DFT results

Compound  Method  Result
stillwellite-type BCaO5P  r2SCAN meta-GGA  max. electronic part of the linear EO coefficient r 0.11 pm/V
alpha-HfO8W2  r2SCAN meta-GGA  static dielectric constant ε_0 10.3